Simulation summary

Within HSE, the (11-20) surface of In3Ga2P4Sb (R3m) (6.2 Å film) (remark: doubtful: it includes the strain energy of another functional's geometry) is found to have a surface energy of 0.56 J/m².

The (11-20) face of thallium cadmium indium bromide TlCdInBr6 (P312, no. 149) (thickness t = 14.0 Å) was studied in LDA (remark: doubtful: it includes the strain energy of another functional's geometry), where its surface energy equals 0.23 J/m².

The (010) face of Ba4Sr3Ca2 intermetallic (C2/m, no. 12) (thickness t = 6.7 Å) was studied in r²SCAN, where its surface energy equals 0.36 J/m².

Within HSE, the (100) face of scandium nickel germanide ScNi2Ge2 (I4/mmm, no. 139) (thickness t = 7.7 Å) (remark: doubtful: it includes the strain energy of another functional's geometry) is found to have a surface energy of 1.65 J/m².

Within PET-MAD-S 1.6 (machine-learned potential), the (100) face of lithium silver molybdenum oxide LiAgMoO4 (I-4, no. 82) (thickness t = 7.6 Å) is found to have a surface energy of 0.33 J/m².

The (110) face of Ti4Ru5Sn intermetallic (P4/mmm, no. 123) (thickness t = 8.7 Å) was studied in r2SCAN+D3(BJ)-ATM (remark: doubtful: it includes the strain energy of another functional's geometry), where its surface energy equals 2.58 J/m².

Within PET-OMat-S+D3(BJ) (machine-learned potential), the (11-20) face of ordered AlAs0.5Sb0.5 (P3m1, no. 156) (thickness t = 10.4 Å) is found to have a surface energy of 0.70 J/m².

Within r2SCAN+SOC, the (001) face of lanthanum gallium telluride La2GaTe (Cmcm, no. 63) (thickness t = 13.1 Å) (remark: doubtful: it includes the strain energy of another functional's geometry) is found to have a surface energy of 0.86 J/m².